DFT results

Formula & Symmetry & Case & Method & Remark & Result \\
\hline
indium gallium aluminum arsenide In3GaAl2As6 & No. 156 & - & GGA-PBEsol & - & bulk modulus B_0 62 GPa \\
indium gallium aluminum nitride InGaAl3N5 & No. 160 & - & DFT-LDA & doubtful: it includes the strain energy of another functional's geometry & enthalpy of formation -1.3 eV atom⁻¹ \\
Ca4Zn2NiRu3 intermetallic & No. 8 & - & PET-OMat-S (machine-learned potential) & - & bulk modulus B_0 71 GPa \\
Ge2Si2WZr & No. 12 & - & r²SCAN & - & electron-phonon interaction constant lambda 0.389; electronic mean free path ℓ at 300 K 8.842 nm \\
AlMgNbO6Sr & No. 216 & - & evGW0@r²SCAN & - & median photon energy of the optical transitions 9.862 eV \\
NbTa7 & P4/mmm & - & HSE & without LO-TO splitting & top zone-centre optical mode 194 cm-1 \\
In2MgS3Se & No. 1 & uniaxially strained by +2.4% along [100] & r²SCAN0+SOC & - & calculated direct gap E_g,dir 3.621 eV \\
lead tin telluride Pb5SnTe6 & No. 12 & under biaxial strain of +0.75% in the (100) plane & GFN1-xTB (tight binding) & - & volume 29 Å3/atom \\
Ti2As & P4/nmm & - & MACE-MPA-0 (machine-learned potential) & - & enthalpy of formation -0.9 eV atom⁻¹ \\
barium palladium antimonide BaPdSb & No. 187 & - & GGA-PBEsol & doubtful: two programs disagree under PBEsol & ρ(300 K) 35 μΩ cm \\
ReRh2 intermetallic & No. 63 & under biaxial strain of -1% in the (010) plane & r²SCAN & without LO-TO splitting & top zone-centre optical mode 273 cm-1 \\
SrCaPt3Zn intermetallic & No. 160 & uniaxially strained by -1.5% along [1-100] & BEEF-vdW & - & DOS within ~0.2 eV of E_F 0.330 states/eV per atom; strain energy 1.957 meV per atom; axial stress under uniaxial loading (tensile positive) -2.077 GPa \\
tungsten niobium sulfide WNbS4 & No. 187 & - & r²SCAN+D3(BJ) & - & enthalpy of formation -1.1 eV atom⁻¹ \\
La4Pt2CuAg5 intermetallic & No. 42 & - & WC & doubtful: it includes the strain energy of another functional's geometry & enthalpy of formation -0.4 eV atom⁻¹ \\
wurtzite MgTe & P63mc & -1% uniaxial strain along [11-20] & GGA-PBEsol & without LO-TO splitting & top zone-centre optical mode 262 cm-1 \\
Al3AsInP3 & No. 6 & - & GFN1-xTB (tight binding) & without LO-TO splitting & top zone-centre optical mode 396 cm-1 \\